DFT results

Formula	Symmetry	Theory	ΔE_f [eV atom⁻¹]
CuInSiTe4	I-4	r2SCAN+rVV10	-0.22
CsInS4Si	I222	r2SCAN	-1.04
MgZnSn	F-43m	PBE	-0.10
Hg4[B3O5(OH)]2·H2O	P1	r2SCAN	-1.73
ordered CuTe0.75Se0.25	Pmm2	r2SCAN+rVV10	-0.09
cubic K2LiAlF6	Fm-3m	r2SCAN+rVV10	-3.54
AgBr4Cl2Cs2Ge	P-3m1	r2SCAN+rVV10	-1.30
GaMoO4	C2/m	r2SCAN+rVV10	-2.15